Computed values

| crystal | space group | case | measured | theory | B0 [GPa] |
|---|---|---|---|---|---|
| Ag6Au2As | No. 71 | - | - | DFT (PBEsol) | 126 |
| AlRu6Ni | No. 123 | - | - | MACE-MPA-0 (machine-learned potential) | 264 |
| rock-salt barium oxide | No. 225 | - | bulk modulus = 70.7 GPa (298 K, adiabatic) | N12 | 75 |
| Y3O2 | No. 166 | lattice fixed to that of Y3N2 | - | r2SCAN meta-GGA | 81 |
| Sn3MgS4 | No. 166 | - | - | r2SCAN meta-GGA | 63 |
| Mo2As2P | No. 8 | - | - | MACE-MPA-0 (machine-learned potential) | 150 |
| CoPtCu3Al3 | P4mm | - | - | MACE-MPA-0 (machine-learned potential) | 156 |
| SnAuPt7 | No. 44 | - | - | MACE-MPA-0 (machine-learned potential) | 204 |